First-principles data

LaSn₃ deposited on Si (110); r2SCAN with HSE06 band edges (remark: this method failed its lab check); n-SBH: 0.57 eV; p-SBH: 0.55 eV
IrSn₂ deposited on 6H-SiC (0001̄); r2SCAN with HSE06 band edges (remark: this method failed its lab check); n-SBH: 1.20 eV; p-SBH: 1.71 eV
Yb₃Si₅ deposited on InAs (110); r2SCAN with HSE06 band edges (remark: this method failed a lab check: a barrier's change between two contacts on one III–V crystal; this method failed a lab check: a barrier's change between two nitrides or other such compounds on Si or Ge); n-SBH: -0.47 eV; p-SBH: 0.72 eV
a-La₂Ti₂O₇/GaN heterojunction; r2SCAN with hybrid band edges (remark: a learned potential made the glass; this method failed a lab check: barrier for electrons); conduction band discontinuity (barrier for electrons): 1.283 eV
Ti₃SiC₂ deposited on InGaP₂ (001); r2SCAN with HSE06 band edges (remark: this method failed a lab check: a barrier's change between two contacts on one III–V crystal; this method failed a lab check: a barrier's change between two nitrides or other such compounds on Si or Ge); n-SBH: 0.61 eV; p-SBH: 1.13 eV
hexagonal AuSn (0001) contact to cubic AlP (110); r2SCAN+rVV10 with HSE06 band edges (remark: this method failed a lab check: a barrier's change between two metals on one substrate); n-SBH: 0.94 eV; p-SBH: 1.32 eV
Ga on ZnTe(110); r2SCAN with HSE06 band edges (remark: this method failed a lab check: a barrier's change between two contacts on one III–V crystal; this method failed a lab check: a barrier's change between two nitrides or other such compounds on Si or Ge); n-SBH: 1.04 eV; p-SBH: 0.92 eV
rhombohedral Bi (011̄2) contact to rhombohedral LiRhO₂ (101̄4); r2SCAN+rVV10 with HSE06 band edges (remark: this method failed a lab check: a barrier's change between two metals on one substrate); n-SBH: 2.04 eV; p-SBH: 1.34 eV
YB₁₂ deposited on Si (110); r2SCAN with HSE06 band edges (remark: this method failed its lab check); n-SBH: 0.65 eV; p-SBH: 0.47 eV
TiSi₂ deposited on Si (001), with segregated S; r2SCAN with HSE06 band edges (remark: this method failed its lab check); n-SBH: 0.40 eV; p-SBH: 0.72 eV
C₄₉-TiSi₂ deposited on ZnSe (110); r2SCAN with HSE06 band edges (remark: this method failed a lab check: a barrier's change between two contacts on one III–V crystal; this method failed a lab check: a barrier's change between two nitrides or other such compounds on Si or Ge); n-SBH: 0.75 eV; p-SBH: 1.54 eV
Mg₅Ga₂ deposited on Si (110); r2SCAN with HSE06 band edges (remark: this method failed its lab check); n-SBH: 0.55 eV; p-SBH: 0.56 eV
HfPt3 on AlN(0001); r2SCAN with HSE06 band edges (remark: this method failed its lab check); n-SBH: 3.02 eV; p-SBH: 2.59 eV
Ta2B on CdS(0001); r2SCAN with HSE06 band edges (remark: this method failed its lab check); n-SBH: 0.12 eV; p-SBH: 2.04 eV
a-Ti₀.₈Zr₀.₂O₁.₂₂N₀.₅₂/4H-SiC heterojunction; r2SCAN with hybrid band edges (remark: a learned potential made the glass; this method failed a lab check: barrier for electrons); conduction band discontinuity (barrier for electrons): -0.726 eV
a-BeO₀.₆₁N₀.₂₆/monolayer WSe₂ heterojunction; r2SCAN with hybrid band edges (remark: a learned potential made the glass; this method failed its lab check); conduction band discontinuity (barrier for electrons): 3.007 eV; valence band discontinuity (barrier for holes): 1.815 eV